Calculated properties

compound	symmetry	observed	theory	result
Cu2La	P6/mmm	-	DFT (r2SCAN)	ρ 7.13 g/cc; ΔE vs. competing phases -45 meV/atom; cohesive energy (E_coh) 4.10 eV per atom; DOS at E_F 0.58 per eV per atom
ordered AlSb0.2As0.8	Imm2	-	r2SCAN+rVV10	ρ 3.87 g/cc; ΔE vs. competing phases 18 meV/atom; cohesive energy (E_coh) 3.89 eV per atom
KNaRh2O4	P2/m	-	DFT (r2SCAN)	ρ 5.83 g/cc; ΔE vs. competing phases 33 meV/atom; cohesive energy (E_coh) 4.30 eV per atom
SnZnPt	F-43m	-	DFT-PBEsol	ρ 10.88 g/cc; DOS at E_F 0.38 per eV per atom
Tl4ZrS4	P21/c	-	r2SCAN+rVV10	ρ 6.65 g/cc; ΔE vs. competing phases 80 meV/atom; cohesive energy (E_coh) 3.95 eV per atom
Na2CdBi	Fm-3m	-	DFT (r2SCAN)	ρ 5.79 g/cc; ΔE vs. competing phases 133 meV/atom; cohesive energy (E_coh) 1.63 eV per atom; DOS at E_F 0.38 per eV per atom
KNa2B3O6	Cc	-	DFT (r2SCAN)	ρ 2.46 g/cc; ΔE vs. competing phases 16 meV/atom; cohesive energy (E_coh) 5.65 eV per atom
PbCuAsO4	P-1	-	DFT (r2SCAN)	ρ 6.34 g/cc; ΔE vs. competing phases 4 meV/atom; cohesive energy (E_coh) 4.22 eV per atom
CaHgPb	P63mc	-	DFT (r2SCAN)	ρ 8.87 g/cc; ΔE vs. competing phases -8 meV/atom; cohesive energy (E_coh) 2.31 eV per atom; DOS at E_F 0.17 per eV per atom
Be2K2TeS4	C2/m	-	DFT (r2SCAN)	ρ 2.73 g/cc; ΔE vs. competing phases 77 meV/atom; cohesive energy (E_coh) 3.61 eV per atom
ZrLi2TeO6	R3	-	DFT (r2SCAN)	ρ 5.09 g/cc; cohesive energy (E_coh) 5.12 eV per atom
NaBeAs2	P4/nmm	-	r2SCAN+rVV10	ρ 4.01 g/cc; ΔE vs. competing phases 90 meV/atom; cohesive energy (E_coh) 3.11 eV per atom; DOS at E_F 0.21 per eV per atom
Rh2BaB2	I4/mmm	-	DFT (r2SCAN)	ρ 6.93 g/cc; ΔE vs. competing phases -62 meV/atom; cohesive energy (E_coh) 5.64 eV per atom; DOS at E_F 0.22 per eV per atom
Li3Pt2F	R-3m	-	r2SCAN+rVV10	ρ 10.25 g/cc; ΔE vs. competing phases 33 meV/atom; cohesive energy (E_coh) 4.43 eV per atom; DOS at E_F 0.19 per eV per atom
Sc2OsZn	Fm-3m	-	DFT (r2SCAN)	ρ 8.35 g/cc; ΔE vs. competing phases 24 meV/atom; cohesive energy (E_coh) 4.89 eV per atom; DOS at E_F 0.45 per eV per atom
Nb2C	P-3m1	density = 7.85 g/cm³ (Mo2C type, x-ray); Nb2C (hexagonal, P63/mmc): cohesive energy = 8.1 eV per atom (atomization energy from thermochemical data at 298 K)	r2SCAN+rVV10	ρ 7.80 g/cc; ΔE vs. competing phases 11 meV/atom; cohesive energy (E_coh) 7.68 eV per atom; DOS at E_F 0.28 per eV per atom